Simulation summary

amorphous In-Zn-O with In:Zn = 1:3, Zn atom (neighbours O at 1.95, 1.98 and 2.02 Å; H at 1.76 Å; nearest metal Zn at 2.90 Å; 1.76 Å from the defect) at an O vacancy holding two H (charge +2; as one H on metal and a hydroxyl; the missing O was bonded to 4 Zn; nearest metals Zn at 1.9 Å, Zn at 1.9 Å, Zn at 2.1 Å, Zn at 3.2 Å and Zn at 3.4 Å) by r2SCAN meta-GGA (remark: not checked against measurements; a learned potential made the glass; without the cell's charged background, about 0.2 eV higher per unit of positive charge; with the core hole its sign may differ) -> initial-state Zn 1s core-level shift (CLS) from the mean Zn binding energy in the defect-free film 1.01 eV, initial-state Zn 1s core-level binding energy shift relative to the same atom in the defect-free structure 0.91 eV
amorphous In-Ga-Zn-O (In:Ga:Zn = 1:1:2), Zn atom (bonded to 4 O; 3.62 Å from the defect) at an O vacancy (charge +2; the missing O was bonded to 2 Ga and 1 Zn; nearest metals Zn at 2.6 Å, Ga at 2.9 Å, Ga at 3.0 Å, Zn at 3.1 Å and Zn at 3.2 Å) by r2SCAN meta-GGA (remark: not checked against measurements; a learned potential made the glass; includes a lasting rearrangement of the glass; without the cell's charged background, about 0.2 eV higher per unit of positive charge; with the core hole its sign may differ) -> initial-state Zn 1s core-level shift (CLS) from the mean Zn binding energy in the defect-free film 0.20 eV, initial-state Zn 1s core-level binding energy shift relative to the same atom in the defect-free structure 0.41 eV
amorphous In-Ga-Zn-O (In:Ga:Zn = 2:1:3), Zn atom (bonded to 4 O; 3.66 Å from the defect) at an O vacancy holding one H (charge -1; as H on metal; the missing O was bonded to 2 In and 2 Zn; nearest metals In at 2.2 Å, In at 2.3 Å, Zn at 2.4 Å, Ga at 2.9 Å and Zn at 3.0 Å) by r2SCAN meta-GGA (remark: not checked against measurements; a learned potential made the glass; it may ionize in a larger cell; metals trap two of the electrons, and in HSE06 such forms are almost never as stable as charge +1; without the cell's charged background, about 0.2 eV higher per unit of positive charge; with the core hole its sign may differ) -> initial-state Zn 1s core-level shift (CLS) from the mean Zn binding energy in the defect-free film 0.06 eV, initial-state Zn 1s core-level binding energy shift relative to the same atom in the defect-free structure 0.06 eV
amorphous In-Zn-O with In:Zn = 1:2, Zn atom (bonded to 5 O; 3.51 Å from the defect) at interstitial H (charge -1; as H on metal; nearest metals Zn at 1.6 Å, In at 1.8 Å, Zn at 2.3 Å, Zn at 3.3 Å and In at 3.4 Å) by r2SCAN meta-GGA (remark: not checked against measurements; a learned potential made the glass; usually not the lowest form at this charge; without the cell's charged background, about 0.2 eV higher per unit of positive charge; with the core hole its sign may differ) -> initial-state Zn 1s core-level shift (CLS) from the mean Zn binding energy in the defect-free film -0.03 eV, initial-state Zn 1s core-level binding energy shift relative to the same atom in the defect-free structure 0.07 eV